Calculated properties

PBEsol ΔSCF on HSE06 geometries run on SiO2 on Si(001) (model 2), Si atom (bonded to 4 Si at 2.35 to 2.51 Å; 4.2 Å from the defect's centre; 6.7 Å into the Si from the interface) at interstitial H (charge -1; 9.1 Å into the Si from the interface) in a stack (remark: atoms' shifts narrowly missed their lab check; one small model of the interface; the frozen core made Si's shifts 12% too large in test molecules) finished: Si 2p binding energy shift with respect to the same atom without the defect = -0.61 eV, initial-state Si 2p binding energy shift relative to the same atom in the defect-free structure = -0.52 eV, final-state contribution to the Si 2p core-level shift relative to the same atom without the defect = -0.09 eV
HSE06 ΔSCF on r²SCAN geometries run on elemental silicon, interstitial sodium neighboring germanium on a lattice site, charge +1, atom: Si with 3 Si at 2.35 to 2.43 Å, 1 Ge at 2.48 Å and 1 Na at 2.79 Å, 2.5 Å from the defect (remark: such values missed their lab check; one k-point can split like atoms by about 0.3 eV; the frozen core may make Si's shifts 10 to 20% too large) finished: Si 2p core-level shift relative to the perfect crystal = 0.41 eV